Calculated properties

- hexagonal La2O3, (Al_{La} + Y_{La}) complex, charge 0, C1 but nearly Cs symmetry: RPBE at r2SCAN's lattice interatomic distance d_Al–O from the defect Al, averaged over 4 adjacent O atoms 1.811 Å